Computed values

Crystal; Space group; System; Functional; Remark; Result
CoIrSnTi; I-4m2, no. 119; -; PBEsol+DMFT; -; "largest screened d-shell local moment in the paramagnetic phase 0.324 μ_B; largest instantaneous d-shell magnetic moment 1.570 μ_B; quasiparticle mass enhancement factor m*/mb 1.387"
As4Co2La2NiPt; C222, no. 21; -; PBEsol+DMFT; -; "largest screened d-shell local moment in the paramagnetic phase 0.718 μ_B; largest instantaneous d-shell magnetic moment 1.496 μ_B; quasiparticle mass enhancement factor m*/mb 2.001"
Ni3Pb; P63/mmc; -; PBEsol+DMFT; -; "largest screened d-shell local moment in the paramagnetic phase 0.107 μ_B; largest instantaneous d-shell magnetic moment 0.988 μ_B; quasiparticle mass enhancement factor m*/mb 1.628"
Ti2VSi2; P4/mbm; -; PBEsol+DMFT; -; "largest screened d-shell local moment in the paramagnetic phase 0.301 μ_B; largest instantaneous d-shell magnetic moment 1.943 μ_B; quasiparticle mass enhancement factor m*/mb 1.263"
CrF6Sb; R-3, no. 148; -; PBEsol+DMFT; -; "largest screened d-shell local moment in the paramagnetic phase 2.950 μ_B; largest instantaneous d-shell magnetic moment 3.035 μ_B"
PPdRu; F-43m, no. 216; -; PBEsol+DMFT; -; "largest screened d-shell local moment in the paramagnetic phase 0.064 μ_B; largest instantaneous d-shell magnetic moment 1.478 μ_B; quasiparticle mass enhancement factor m*/mb 1.134"
Nb3Pd; Pm-3n, no. 223; -; PBEsol+DMFT; -; "largest screened d-shell local moment in the paramagnetic phase 0.146 μ_B; largest instantaneous d-shell magnetic moment 1.755 μ_B; quasiparticle mass enhancement factor m*/mb 1.150"
monoclinic NiTi; -; -; PBEsol+DMFT; -; "largest screened d-shell local moment in the paramagnetic phase 0.097 μ_B; largest instantaneous d-shell magnetic moment 1.630 μ_B; quasiparticle mass enhancement factor m*/mb 1.211"
Zr2Nb2VN5; P3m1; on the lattice of Ta2Nb2VN5; PBEsol+DMFT; -; "largest screened d-shell local moment in the paramagnetic phase 0.089 μ_B; largest instantaneous d-shell magnetic moment 1.678 μ_B; quasiparticle mass enhancement factor m*/mb 1.059"
ZnCo2Ga; Fm-3m; -; PBEsol+DMFT; -; "largest screened d-shell local moment in the paramagnetic phase 0.162 μ_B; largest instantaneous d-shell magnetic moment 1.363 μ_B; quasiparticle mass enhancement factor m*/mb 1.513"
Tl2MnCl5Br; I4mm; on the lattice of Cs2MnCl5Br; PBEsol+DMFT; -; "largest screened d-shell local moment in the paramagnetic phase 3.257 μ_B; largest instantaneous d-shell magnetic moment 3.466 μ_B"
AlNi4Zn3; I4/mmm, no. 139; in the unit cell of Pt4Zn3Al; PBEsol+DMFT; -; "largest screened d-shell local moment in the paramagnetic phase 0.071 μ_B; largest instantaneous d-shell magnetic moment 0.958 μ_B; quasiparticle mass enhancement factor m*/mb 1.399"
O6PbRuSc2; R3, no. 146; -; PBEsol+DMFT; -; "largest screened d-shell local moment in the paramagnetic phase 1.715 μ_B; largest instantaneous d-shell magnetic moment 2.066 μ_B"
CN2Nb2V; Amm2, no. 38; -; PBEsol+DMFT; -; "largest screened d-shell local moment in the paramagnetic phase 0.189 μ_B; largest instantaneous d-shell magnetic moment 1.707 μ_B; quasiparticle mass enhancement factor m*/mb 1.192"
Br6MoNa2; R-3, no. 148; -; PBEsol+DMFT; -; "largest screened d-shell local moment in the paramagnetic phase 1.936 μ_B; largest instantaneous d-shell magnetic moment 2.368 μ_B; quasiparticle mass enhancement factor m*/mb 3.330"
Fe5S4; I4/m, no. 87; -; PBEsol+DMFT; -; "largest screened d-shell local moment in the paramagnetic phase 2.352 μ_B; largest instantaneous d-shell magnetic moment 2.695 μ_B"
Hf3TiBi2P2; P3m1; -; PBEsol+DMFT; -; "largest screened d-shell local moment in the paramagnetic phase 0.081 μ_B; largest instantaneous d-shell magnetic moment 1.645 μ_B; quasiparticle mass enhancement factor m*/mb 1.058"
Li3O4Rh; Cmmm, no. 65; -; PBEsol+DMFT; not the ground state; "largest screened d-shell local moment in the paramagnetic phase 1.103 μ_B; largest instantaneous d-shell magnetic moment 1.706 μ_B"
GeRu2SiY; Fmm2, no. 42; -; PBEsol+DMFT; -; "largest screened d-shell local moment in the paramagnetic phase 0.043 μ_B; largest instantaneous d-shell magnetic moment 1.436 μ_B; quasiparticle mass enhancement factor m*/mb 1.088"
RuTaZr; I4mm, no. 107; -; PBEsol+DMFT; -; "largest screened d-shell local moment in the paramagnetic phase 0.060 μ_B; largest instantaneous d-shell magnetic moment 1.486 μ_B; quasiparticle mass enhancement factor m*/mb 1.051"
MoPt2; Immm; -2% uniaxial strain along [010]; PBEsol+DMFT; -; "largest screened d-shell local moment in the paramagnetic phase 0.102 μ_B; largest instantaneous d-shell magnetic moment 1.787 μ_B; quasiparticle mass enhancement factor m*/mb 1.080"
CMgScSnTi; Pmmm, no. 47; +1.5% axial strain in the [010] direction; PBEsol+DMFT; -; "largest screened d-shell local moment in the paramagnetic phase 0.356 μ_B; largest instantaneous d-shell magnetic moment 1.629 μ_B; quasiparticle mass enhancement factor m*/mb 1.311"
La2RuAgC; P4/mmm; -; PBEsol+DMFT; -; "largest screened d-shell local moment in the paramagnetic phase 0.130 μ_B; largest instantaneous d-shell magnetic moment 1.558 μ_B; quasiparticle mass enhancement factor m*/mb 1.077"
half-Heusler GePtTi; F-43m, no. 216; -; PBEsol+DMFT; -; "largest screened d-shell local moment in the paramagnetic phase 0.000 μ_B; largest instantaneous d-shell magnetic moment 1.573 μ_B"